DFT results

Compound  Space group  Functional  Calculated excess of the least direct gap over the band gap, by the optimally tuned hybrid [eV]
Li2PbGeS4  I-42m  an optimally tuned hybrid (PBE-based, with a spin-orbit correction)  0.05
KNa2BiF6  Pmn2_1  an optimally tuned hybrid (PBE-based, with a spin-orbit correction)  0.00
cesium tetrafluoroborate  I4_1/amd  an optimally tuned hybrid (PBE-based, with a spin-orbit correction)  0.00
Hf2SnO6  Cmmm  an optimally tuned hybrid (PBE-based, with a spin-orbit correction)  0.00